Computed values

compound, symmetry, theory, result
TiNbB₂, Amm2, DFT (r2SCAN), "minimum over directions of the r2SCAN phonon-limited resistivity ρ at room temperature 7.37 μΩ·cm; resistivity ratio of the least conductive to the most conductive direction at the r2SCAN level 3.3; Ziman resistivity ρe-ph at T = 77 K (r²SCAN) 0.68 μΩ·cm; phonon-limited TCR at room temperature 0.483 % per K; τ_Drude (300 K, r2SCAN) 15.9 fs; intraband plasma energy at the r2SCAN level 4.77 eV"
MgBeSi, P4/nmm, DFT (r2SCAN), "minimum over directions of the r2SCAN phonon-limited resistivity ρ at room temperature 32.46 μΩ·cm; resistivity ratio of the least conductive to the most conductive direction at the r2SCAN level 1.61; Ziman resistivity ρe-ph at T = 77 K (r²SCAN) 4.14 μΩ·cm; phonon-limited TCR at room temperature 0.40 % per K; τ_Drude (300 K, r2SCAN) 10.2 fs; intraband plasma energy at the r2SCAN level 3.59 eV"
Zr₃Pb, I4/mmm, DFT (r2SCAN), "minimum over directions of the r2SCAN phonon-limited resistivity ρ at room temperature 51.88 μΩ·cm; resistivity ratio of the least conductive to the most conductive direction at the r2SCAN level 1.5; Ziman resistivity ρe-ph at T = 77 K (r²SCAN) 10.81 μΩ·cm; r2SCAN relative temperature coefficient of the electron-phonon resistivity, d(ln ρ)/dT, at room temperature 0.351 % per K; τ_Drude (300 K, r2SCAN) 5.8 fs; intraband plasma energy at the r2SCAN level 3.80 eV"
LiCaCu2Sb2, P-3m1, DFT (r2SCAN), minimum over directions of the r2SCAN phonon-limited resistivity ρ at room temperature 23.81 μΩ·cm
LiLaBi2, P4/nmm, DFT (r2SCAN), minimum over directions of the r2SCAN phonon-limited resistivity ρ at room temperature 24.52 μΩ·cm
LiPt₂Be, Fm3̄m, DFT (r2SCAN), "minimum over directions of the r2SCAN phonon-limited resistivity ρ at room temperature 2.69 μΩ·cm; resistivity ratio of the least conductive to the most conductive direction at the r2SCAN level 1; Ziman resistivity ρe-ph at T = 77 K (r²SCAN) 0.39 μΩ·cm; r2SCAN relative temperature coefficient of the electron-phonon resistivity, d(ln ρ)/dT, at room temperature 0.397 % per K; τ_Drude (300 K, r2SCAN) 30.0 fs; intraband plasma energy at the r2SCAN level 7.79 eV"
Y4P3, Pm-3m, DFT (r2SCAN), "minimum over directions of the r2SCAN phonon-limited resistivity ρ at room temperature 65.57 μΩ·cm; resistivity ratio of the least conductive to the most conductive direction at the r2SCAN level 1; Ziman resistivity ρe-ph at T = 77 K (r²SCAN) 8.34 μΩ·cm; r2SCAN relative temperature coefficient of the electron-phonon resistivity, d(ln ρ)/dT, at room temperature 0.381 % per K; τ_Drude (300 K, r2SCAN) 12.7 fs; intraband plasma energy at the r2SCAN level 2.42 eV"
Ir2NbGa, I4/mmm, DFT (r2SCAN), "minimum over directions of the r2SCAN phonon-limited resistivity ρ at room temperature 15.74 μΩ·cm; resistivity ratio of the least conductive to the most conductive direction at the r2SCAN level 4.12; Ziman resistivity ρe-ph at T = 77 K (r²SCAN) 5.95 μΩ·cm; r2SCAN relative temperature coefficient of the electron-phonon resistivity, d(ln ρ)/dT, at room temperature 0.351 % per K; τ_Drude (300 K, r2SCAN) 13.5 fs; intraband plasma energy at the r2SCAN level 3.38 eV"
Y₃H₂S₂, R3̄m, DFT (r2SCAN), "minimum over directions of the r2SCAN phonon-limited resistivity ρ at room temperature 19.35 μΩ·cm; resistivity ratio of the least conductive to the most conductive direction at the r2SCAN level 2.13; Ziman resistivity ρe-ph at T = 77 K (r²SCAN) 4.66 μΩ·cm; r2SCAN relative temperature coefficient of the electron-phonon resistivity, d(ln ρ)/dT, at room temperature 0.37 % per K; Drude scattering time τ at room temperature 8.1 fs; intraband plasma energy at the r2SCAN level 4.49 eV"
fluorite-type ScH2, Fm-3m, DFT (r2SCAN), minimum over directions of the r2SCAN phonon-limited resistivity ρ at room temperature 14.77 μΩ·cm
NiSi2P3, Imm2, DFT (r2SCAN), minimum over directions of the r2SCAN phonon-limited resistivity ρ at room temperature 21.98 μΩ·cm
BaZn5, Cmcm, DFT (r2SCAN), "minimum over directions of the r2SCAN phonon-limited resistivity ρ at room temperature 25.02 μΩ·cm; resistivity ratio of the least conductive to the most conductive direction at the r2SCAN level 1.87; Ziman resistivity ρe-ph at T = 77 K (r²SCAN) 6.36 μΩ·cm; r2SCAN relative temperature coefficient of the electron-phonon resistivity, d(ln ρ)/dT, at room temperature 0.349 % per K; τ_Drude (300 K, r2SCAN) 9.6 fs; intraband plasma energy at the r2SCAN level 3.92 eV"
Zr6RuSb2, P-62m, DFT (r2SCAN), "minimum over directions of the r2SCAN phonon-limited resistivity ρ at room temperature 61.17 μΩ·cm; resistivity ratio of the least conductive to the most conductive direction at the r2SCAN level 4.06; Ziman resistivity ρe-ph at T = 77 K (r²SCAN) 23.70 μΩ·cm; r2SCAN relative temperature coefficient of the electron-phonon resistivity, d(ln ρ)/dT, at room temperature 0.35 % per K; τ_Drude (300 K, r2SCAN) 4.5 fs; intraband plasma energy at the r2SCAN level 2.99 eV"
Pd₂CuZn, Fm3̄m, DFT (r2SCAN), "minimum over directions of the r2SCAN phonon-limited resistivity ρ at room temperature 2.70 μΩ·cm; resistivity ratio of the least conductive to the most conductive direction at the r2SCAN level 1; Ziman resistivity ρe-ph at T = 77 K (r²SCAN) 0.47 μΩ·cm; r2SCAN relative temperature coefficient of the electron-phonon resistivity, d(ln ρ)/dT, at room temperature 0.355 % per K; τ_Drude (300 K, r2SCAN) 52.6 fs; intraband plasma energy at the r2SCAN level 5.86 eV"
Be₂ZnP₂, P3̄m1, DFT (r2SCAN), "minimum over directions of the r2SCAN phonon-limited resistivity ρ at room temperature 67.54 μΩ·cm; resistivity ratio of the least conductive to the most conductive direction at the r2SCAN level 1.22; Ziman resistivity ρe-ph at T = 77 K (r²SCAN) 8.83 μΩ·cm; phonon-limited TCR at room temperature 0.41 % per K; τ_Drude (300 K, r2SCAN) 11.1 fs; intraband plasma energy at the r2SCAN level 2.48 eV"
K₃Cu₂S₃, P6̄2m, DFT (r2SCAN), "minimum over directions of the r2SCAN phonon-limited resistivity ρ at room temperature 45.16 μΩ·cm; resistivity ratio of the least conductive to the most conductive direction at the r2SCAN level 192.33; Ziman resistivity ρe-ph at T = 77 K (r²SCAN) 11.05 μΩ·cm; phonon-limited TCR at room temperature 0.36 % per K; τ_Drude (300 K, r2SCAN) 11.6 fs; intraband plasma energy at the r2SCAN level 2.50 eV"
LuAlC, Cmcm, DFT (r2SCAN), "minimum over directions of the r2SCAN phonon-limited resistivity ρ at room temperature 12.38 μΩ·cm; resistivity ratio of the least conductive to the most conductive direction at the r2SCAN level 2.24; Ziman resistivity ρe-ph at T = 77 K (r²SCAN) 1.72 μΩ·cm; r2SCAN relative temperature coefficient of the electron-phonon resistivity, d(ln ρ)/dT, at room temperature 0.462 % per K; τ_Drude (300 K, r2SCAN) 31.1 fs; intraband plasma energy at the r2SCAN level 2.90 eV"
Mg₃CuAl₃Si₂, P6̄2m, DFT (r2SCAN), "minimum over directions of the r2SCAN phonon-limited resistivity ρ at room temperature 18.13 μΩ·cm; resistivity ratio of the least conductive to the most conductive direction at the r2SCAN level 1.15; Ziman resistivity ρe-ph at T = 77 K (r²SCAN) 2.00 μΩ·cm; phonon-limited TCR at room temperature 0.40 % per K; τ_Drude (300 K, r2SCAN) 12.4 fs; intraband plasma energy at the r2SCAN level 4.46 eV"
Sc2PbTe, P-6m2, DFT (r2SCAN), "minimum over directions of the r2SCAN phonon-limited resistivity ρ at room temperature 33.45 μΩ·cm; resistivity ratio of the least conductive to the most conductive direction at the r2SCAN level 1.6; Ziman resistivity ρe-ph at T = 77 K (r²SCAN) 5.66 μΩ·cm; r2SCAN relative temperature coefficient of the electron-phonon resistivity, d(ln ρ)/dT, at room temperature 0.36 % per K; τ_Drude (300 K, r2SCAN) 23.2 fs; intraband plasma energy at the r2SCAN level 2.35 eV"
SrIr₂Si₂, I4/mmm, DFT (r2SCAN), "minimum over directions of the r2SCAN phonon-limited resistivity ρ at room temperature 11.18 μΩ·cm; resistivity ratio of the least conductive to the most conductive direction at the r2SCAN level 1.68; Ziman resistivity ρe-ph at T = 77 K (r²SCAN) 2.21 μΩ·cm; r2SCAN relative temperature coefficient of the electron-phonon resistivity, d(ln ρ)/dT, at room temperature 0.381 % per K; τ_Drude (300 K, r2SCAN) 18.0 fs; intraband plasma energy at the r2SCAN level 4.22 eV"
Lu3As2Te, P-3m1, DFT (r2SCAN), "minimum over directions of the r2SCAN phonon-limited resistivity ρ at room temperature 14.50 μΩ·cm; resistivity ratio of the least conductive to the most conductive direction at the r2SCAN level 2.85; Ziman resistivity ρe-ph at T = 77 K (r²SCAN) 3.33 μΩ·cm; r2SCAN relative temperature coefficient of the electron-phonon resistivity, d(ln ρ)/dT, at room temperature 0.353 % per K; τ_Drude (300 K, r2SCAN) 20.1 fs; intraband plasma energy at the r2SCAN level 3.63 eV"
CaPdGa3, Cmcm, DFT (r2SCAN), "minimum over directions of the r2SCAN phonon-limited resistivity ρ at room temperature 18.47 μΩ·cm; resistivity ratio of the least conductive to the most conductive direction at the r2SCAN level 1.29; Ziman resistivity ρe-ph at T = 77 K (r²SCAN) 3.65 μΩ·cm; r2SCAN relative temperature coefficient of the electron-phonon resistivity, d(ln ρ)/dT, at room temperature 0.356 % per K; τ_Drude (300 K, r2SCAN) 13.2 fs; intraband plasma energy at the r2SCAN level 4.21 eV"
Y₂Ni₂In, Cmmm, DFT (r2SCAN), minimum over directions of the r2SCAN phonon-limited resistivity ρ at room temperature 11.84 μΩ·cm
CeRu₃C, Pm3̄m, DFT (r2SCAN), "minimum over directions of the r2SCAN phonon-limited resistivity ρ at room temperature 16.31 μΩ·cm; resistivity ratio of the least conductive to the most conductive direction at the r2SCAN level 1; Ziman resistivity ρe-ph at T = 77 K (r²SCAN) 2.66 μΩ·cm; phonon-limited TCR at room temperature 0.36 % per K; τ_Drude (300 K, r2SCAN) 16.3 fs; intraband plasma energy at the r2SCAN level 4.29 eV"
Au₃Cd, Pm3̄m, DFT (r2SCAN), "minimum over directions of the r2SCAN phonon-limited resistivity ρ at room temperature 6.33 μΩ·cm; resistivity ratio of the least conductive to the most conductive direction at the r2SCAN level 1; Ziman resistivity ρe-ph at T = 77 K (r²SCAN) 1.46 μΩ·cm; r2SCAN relative temperature coefficient of the electron-phonon resistivity, d(ln ρ)/dT, at room temperature 0.34 % per K; τ_Drude (300 K, r2SCAN) 10.1 fs; intraband plasma energy at the r2SCAN level 8.74 eV"
CaCu₄Al, Cmmm, DFT (r2SCAN), "minimum over directions of the r2SCAN phonon-limited resistivity ρ at room temperature 6.70 μΩ·cm; resistivity ratio of the least conductive to the most conductive direction at the r2SCAN level 1.9; phonon contribution to the electrical resistivity at 77 K (Ziman formula) 1.30 μΩ·cm; r2SCAN relative temperature coefficient of the electron-phonon resistivity, d(ln ρ)/dT, at room temperature 0.365 % per K; τ_Drude (300 K, r2SCAN) 12.5 fs; intraband plasma energy at the r2SCAN level 6.86 eV"
Ti2SnC MAX phase, P63/mmc, DFT (r2SCAN), "minimum over directions of the r2SCAN phonon-limited resistivity ρ at room temperature 11.19 μΩ·cm; resistivity ratio of the least conductive to the most conductive direction at the r2SCAN level 2.5; Ziman resistivity ρe-ph at T = 77 K (r²SCAN) 1.40 μΩ·cm; r2SCAN relative temperature coefficient of the electron-phonon resistivity, d(ln ρ)/dT, at room temperature 0.42 % per K; τ_Drude (300 K, r2SCAN) 16.3 fs; intraband plasma energy at the r2SCAN level 4.63 eV"
cubic ZrAl₃, -, DFT (r2SCAN), "minimum over directions of the r2SCAN phonon-limited resistivity ρ at room temperature 9.94 μΩ·cm; resistivity ratio of the least conductive to the most conductive direction at the r2SCAN level 1; phonon contribution to the electrical resistivity at 77 K (Ziman formula) 1.02 μΩ·cm; r2SCAN relative temperature coefficient of the electron-phonon resistivity, d(ln ρ)/dT, at room temperature 0.39 % per K; τ_Drude (300 K, r2SCAN) 10.6 fs; intraband plasma energy at the r2SCAN level 6.81 eV"
Th₂PPo, R3̄m, DFT (r2SCAN), "minimum over directions of the r2SCAN phonon-limited resistivity ρ at room temperature 23.24 μΩ·cm; resistivity ratio of the least conductive to the most conductive direction at the r2SCAN level 14.17; Ziman resistivity ρe-ph at T = 77 K (r²SCAN) 7.12 μΩ·cm; r2SCAN relative temperature coefficient of the electron-phonon resistivity, d(ln ρ)/dT, at room temperature 0.35 % per K; Drude scattering time τ at room temperature 11.1 fs; intraband plasma energy at the r2SCAN level 3.63 eV"
L12 TaIr3, Pm-3m, DFT (r2SCAN), "minimum over directions of the r2SCAN phonon-limited resistivity ρ at room temperature 7.75 μΩ·cm; resistivity ratio of the least conductive to the most conductive direction at the r2SCAN level 1; Ziman resistivity ρe-ph at T = 77 K (r²SCAN) 1.13 μΩ·cm; r2SCAN relative temperature coefficient of the electron-phonon resistivity, d(ln ρ)/dT, at room temperature 0.36 % per K; τ_Drude (300 K, r2SCAN) 21.8 fs; intraband plasma energy at the r2SCAN level 5.38 eV"
L12 YAl₃, -, DFT (r2SCAN), minimum over directions of the r2SCAN phonon-limited resistivity ρ at room temperature 8.19 μΩ·cm
YbNi2P2, I4/mmm, DFT (r2SCAN), "minimum over directions of the r2SCAN phonon-limited resistivity ρ at room temperature 7.61 μΩ·cm; resistivity ratio of the least conductive to the most conductive direction at the r2SCAN level 1.85; Ziman resistivity ρe-ph at T = 77 K (r²SCAN) 1.42 μΩ·cm; r2SCAN relative temperature coefficient of the electron-phonon resistivity, d(ln ρ)/dT, at room temperature 0.38 % per K; Drude scattering time τ at room temperature 25.3 fs; intraband plasma energy at the r2SCAN level 4.20 eV"